Computed values

* TiRu$_2$NiAlSi (I4mm): r²SCAN volume 12.9 Å^3/atom
* InGa$_2$As$_3$ (C222$_1$): PET-OMAD-S (machine-learned potential) volume 24.5 Å^3/atom
* ScAl$_5$N$_6$ (P31m): GGA-PBEsol volume 11.0 Å^3/atom
* RbKMgH$_4$ (I4mm): r²SCAN volume 16.5 Å^3/atom
* FePSe (P2$_1$/c): MACE-MPA-0 (machine-learned potential) volume 14.4 Å^3/atom
* perovskite BiRhO$_3$: GGA-PBEsol volume 12.0 Å^3/atom
* Co2Ge (Pnma): r²SCAN volume 11.3 Å^3/atom
* BaO$_6$Cl$_2$ (Fdd2): GGA-PBEsol volume 16.8 Å^3/atom
* EuCoGe$_3$ (I4mm): MACE-MPA-0 (machine-learned potential) volume 18.6 Å^3/atom
* CuIn2SbSe2 (F222): PET-MAD-S 1.6 (machine-learned potential) volume 27.8 Å^3/atom
* Ti$_6$CrIr$_5$ (Cmmm): GGA-PBEsol volume 14.3 Å^3/atom
* Au$_4$Ag$_4$Sn (I4/mmm): PET-OMat-S (machine-learned potential) volume 18.5 Å^3/atom
* Na2ZnPH (P21/m): r²SCAN+rVV10 volume 16.7 Å^3/atom
* Ru$_3$Rh$_2$CoAl$_6$ (Immm): MACE-MPA-0 (machine-learned potential) volume 13.2 Å^3/atom
* ordered RbLiSe0.25S0.25Te0.5 (I4mm, tetragonal): GGA-PBEsol volume 27.9 Å^3/atom
* Ca$_2$GeS$_4$ (Fddd): GGA-PBEsol volume 24.4 Å^3/atom
* ZnHg7Se2Te4S2 (P1): SevenNet-l3i5+D3(BJ) (machine-learned potential) volume 29.3 Å^3/atom
* Pd$_2$AsTe (P-6m2): r²SCAN volume 19.7 Å^3/atom
* Co$_2$Te$_2$ClBr (Pmm2): r²SCAN+rVV10 volume 22.2 Å^3/atom
* LaScRhSi2 (I-4m2): r²SCAN+SOC volume 19.6 Å^3/atom
* Ba$_6$Sn$_3$AlIn$_2$ (Cm): GGA-PBEsol volume 43.5 Å^3/atom
* PtCuAl$_3$ (P3m1): EAM (force field) (remark: doubtful: it relaxed to a cell whose proportions differ from the given one's by over 8%) volume 15.8 Å^3/atom
* Sr2Mg2GaSn (P21/m): GGA-PBEsol volume 28.3 Å^3/atom
* ZrPdGe (Pnma): MACE-MPA-0 (machine-learned potential) volume 17.4 Å^3/atom